Calculated properties

When B_O (site 1 of 2) in barium nickel oxide BaNi4O8 (R-3m) (on 1 of 16 sublattice sites) is calculated with PBEsol+DMFT, the largest persistent d-electron local moment in the paramagnet is 1.856 Bohr magnetons and the highest instantaneous on-site magnetic moment of the d electrons is 1.900 Bohr magnetons.
We ran PBEsol+DMFT on Ti2NbZn3 intermetallic (P4/mmm) and found that its largest persistent d-electron local moment in the paramagnet is 0.460 Bohr magnetons, its highest instantaneous on-site magnetic moment of the d electrons is 1.762 Bohr magnetons and its quasi-particle mass in units of the bare band mass is 1.442.
We ran PBEsol+DMFT on Al_Fe (next to 5 Co and 3 Fe) in Fe5Co3 intermetallic (R-3m) (on 1 of 20 sublattice sites) and found that its largest persistent d-electron local moment in the paramagnet is 2.380 Bohr magnetons and its highest instantaneous on-site magnetic moment of the d electrons is 2.664 Bohr magnetons.
When the (11-20) surface plane of rhodium nickel telluride RhNi2Te6 (P-31m) (6.7 Å thick) is calculated with PBEsol+DMFT, the largest persistent d-electron local moment in the paramagnet is 0.131 Bohr magnetons, the highest instantaneous on-site magnetic moment of the d electrons is 1.163 Bohr magnetons and the quasi-particle mass in units of the bare band mass is 1.190.
We ran PBEsol+DMFT on trirutile WV2O6 and found that its largest persistent d-electron local moment in the paramagnet is 1.908 Bohr magnetons and its highest instantaneous on-site magnetic moment of the d electrons is 2.152 Bohr magnetons.
We ran PBEsol+DMFT on the zirconium niobium tungsten sulfide ZrNb2WS8 (Pmm2) and found that its largest persistent d-electron local moment in the paramagnet is 0.347 Bohr magnetons, its highest instantaneous on-site magnetic moment of the d electrons is 1.692 Bohr magnetons and its quasi-particle mass in units of the bare band mass is 1.148.
We ran PBEsol+DMFT on Au_Ru (next to 4 Al, 1 Pt, 5 Ru and 4 Ti) in TiRu2Pt2Al3 intermetallic (P4mm) (on 1 of 8 sublattice sites) and found that its largest persistent d-electron local moment in the paramagnet is 0.100 Bohr magnetons and its highest instantaneous on-site magnetic moment of the d electrons is 1.550 Bohr magnetons.
We ran PBEsol+DMFT on Ni_Mn in magnesium manganese oxide Mg3MnO4 (Cmmm) (on 1 of 8 sublattice sites) and found that its largest persistent d-electron local moment in the paramagnet is 4.836 Bohr magnetons and its highest instantaneous on-site magnetic moment of the d electrons is 4.851 Bohr magnetons.